* Y₂BiSbS₆ (Pm, #6): LDA (remark: doubtful: it includes the strain energy of another functional's geometry) enthalpy of mixing ΔH_mix from the P21/m end members YSbS₃ and YBiS₃ -0.359 meV per atom